Ruddlesden-Popper Sr2ZrO4, uniaxially strained by -2.4% along [001] by PET-OMAD-S (machine-learned potential) → energy relative to the unstrained structure 5.747 meV per atom, tension-positive uniaxial stress -5.098 GPa
Ni4SiGeO8 (space group F-43m), biaxial ε∥ = -3%, (001) plane by rigid-ion Morse (force field) → energy relative to the unstrained structure 19.08 meV per atom, half-trace of the in-plane stress tensor (compression negative) -11.02 GPa
In4Ga4SSe7 (space group Pm), uniaxially strained by +1.2% along [010] by CHGNet 0.3.0+D3(BJ) (machine-learned potential) → energy relative to the unstrained structure 0.183 meV per atom, tension-positive uniaxial stress 0.186 GPa
Ni6SbTe2 (space group I4mm), biaxial ε∥ = +2%, (110) plane by PET-MAD-S 1.6 (machine-learned potential) → energy relative to the unstrained structure 5.636 meV per atom, half-trace of the in-plane stress tensor (compression negative) 2.900 GPa
Nb4AsP3 (space group C2), biaxial ε∥ = -3%, (001) plane by PET-OMat-S (machine-learned potential) → energy relative to the unstrained structure 40.45 meV per atom, half-trace of the in-plane stress tensor (compression negative) -13.84 GPa
h-BN (space group P6_3/mmc), biaxial ε∥ = -2%, (0001) plane by DFT (LDA) → energy relative to the unstrained structure 26.72 meV per atom, half-trace of the in-plane stress tensor (compression negative) -25.38 GPa
In2Au2O3S3 (space group C2), biaxial ε∥ = -2%, (100) plane by DFT (PBEsol) → energy relative to the unstrained structure 3.457 meV per atom, half-trace of the in-plane stress tensor (compression negative) -1.441 GPa
LaPb2TaO6 (space group C2/m), +3% biaxial strain in the (001) plane, other dimensions held by DFT (PBEsol) → energy relative to the unstrained structure 20.43 meV per atom, half-trace of the in-plane stress tensor (compression negative) 7.048 GPa
Al5GaP6 (space group P31m), biaxial ε∥ = -1.6%, (0001) plane by DFT (PBEsol) → energy relative to the unstrained structure 6.381 meV per atom, half-trace of the in-plane stress tensor (compression negative) -3.162 GPa
LaAgSb2 (space group P4/nmm), (100)-plane biaxial strain: +2.4%, cell clamped out of plane by DFT (r2SCAN) → energy relative to the unstrained structure 13.36 meV per atom, half-trace of the in-plane stress tensor (compression negative) 3.165 GPa
CdZnS2 (space group P-4m2), +0.75% biaxial strain in the (001) plane by DFT (PBEsol) → energy relative to the unstrained structure 0.438 meV per atom, half-trace of the in-plane stress tensor (compression negative) 0.523 GPa
Na2WO4 (space group Fd-3m), -4.5% uniaxial strain along [111] by DFT (PBEsol) → energy relative to the unstrained structure 6.214 meV per atom, tension-positive uniaxial stress -3.240 GPa
In4GaBi5 (space group R3m), +2.25% biaxial strain in the (0001) plane by DFT (PBE) → energy relative to the unstrained structure 6.844 meV per atom, half-trace of the in-plane stress tensor (compression negative) 1.213 GPa
wurtzite AlN (space group P6_3mc), +3.6% strain along the [11-20] axis, no transverse cell relaxation by WC → energy relative to the unstrained structure 15.18 meV per atom, tension-positive uniaxial stress 12.45 GPa
InGa3N4 (space group P3m1), -0.5% biaxial strain in the (0001) plane by DFT (PBEsol) → energy relative to the unstrained structure 0.759 meV per atom, half-trace of the in-plane stress tensor (compression negative) -1.797 GPa
HgZnSeTe (space group P2), biaxial ε∥ = +1.5%, (001) plane by MACE-MPA-0 (machine-learned potential) → energy relative to the unstrained structure 1.745 meV per atom, half-trace of the in-plane stress tensor (compression negative) 0.666 GPa
rocksalt InN (space group Fm-3m), biaxial ε∥ = +1.5%, (001) plane by GFN1-xTB (tight binding) → energy relative to the unstrained structure 6.638 meV per atom, half-trace of the in-plane stress tensor (compression negative) 4.348 GPa
chalcopyrite CdGeAs2 (space group I-42d), +1.5% biaxial strain in the (001) plane by DFT (LDA) → energy relative to the unstrained structure 2.826 meV per atom, half-trace of the in-plane stress tensor (compression negative) 1.219 GPa
ScLuO3 (space group P3m1), +2.4% biaxial strain in the (0001) plane by DFT (LDA) → energy relative to the unstrained structure 12.35 meV per atom, half-trace of the in-plane stress tensor (compression negative) 7.104 GPa
A15 Mo3Al, biaxial ε∥ = +1.2%, (001) plane by PET-OMAD-S (machine-learned potential) → energy relative to the unstrained structure 6.541 meV per atom, half-trace of the in-plane stress tensor (compression negative) 5.741 GPa
cubic perovskite KTaO3, biaxial ε∥ = -1%, (001) plane by rSCAN → energy relative to the unstrained structure 4.554 meV per atom, half-trace of the in-plane stress tensor (compression negative) -5.495 GPa
NbW2MoSe8 (space group Pmm2), +0.75% biaxial strain in the (010) plane by PBE+D3(BJ) → energy relative to the unstrained structure 1.438 meV per atom, half-trace of the in-plane stress tensor (compression negative) 1.608 GPa
willemite-II Si3N4 (space group I-43d), biaxial ε∥ = +2%, (001) plane by r²SCAN+rVV10 → energy relative to the unstrained structure 9.532 meV per atom, half-trace of the in-plane stress tensor (compression negative) 8.043 GPa
TlInP2 (space group R3m), biaxial ε∥ = +2%, (11-20) plane by DFT (r2SCAN) → energy relative to the unstrained structure 7.790 meV per atom, half-trace of the in-plane stress tensor (compression negative) 2.311 GPa
Fe2Co2PtNi3 (space group P4mm), uniaxially strained by -2% along [001] by MACE-MPA-0 (machine-learned potential) → energy relative to the unstrained structure 1.908 meV per atom, tension-positive uniaxial stress -2.491 GPa
2H-CuGaO2 (space group P6_3/mmc), biaxial ε∥ = +1%, (0001) plane by DFT (PBE) → energy relative to the unstrained structure 1.573 meV per atom, half-trace of the in-plane stress tensor (compression negative) 2.490 GPa
Al2PAs (space group P3m1), -2.4% uniaxial strain along [0001], other dimensions held by DFT (PBEsol) → energy relative to the unstrained structure 6.426 meV per atom, tension-positive uniaxial stress -3.942 GPa
Nb2WMoS8 (space group Cm), -4.5% strain along the [001] axis, no transverse cell relaxation by PBE+D3(BJ) → energy relative to the unstrained structure 26.00 meV per atom, tension-positive uniaxial stress -10.46 GPa
Sn2S3Se (space group P3m1), biaxial ε∥ = +0.75%, (0001) plane by rev-vdW-DF2 → energy relative to the unstrained structure 1.050 meV per atom, half-trace of the in-plane stress tensor (compression negative) 0.968 GPa
ZrPtSi (space group P4_222), uniaxially strained by -0.5% along [100] by PET-OMAD-S (machine-learned potential) → energy relative to the unstrained structure 0.109 meV per atom, tension-positive uniaxial stress -0.306 GPa
orthorhombic Ba2LaCu3O7, uniaxially strained by -1% along [001] by DFT (PBE) → energy relative to the unstrained structure 0.633 meV per atom, tension-positive uniaxial stress -1.236 GPa
CoPd2Au2Cu (space group Pm), +1% biaxial strain in the (001) plane by EAM (force field) → energy relative to the unstrained structure 2.223 meV per atom, half-trace of the in-plane stress tensor (compression negative) 2.372 GPa